* Hf on BeTe(110): r2SCAN interface energy 0.379 J m⁻²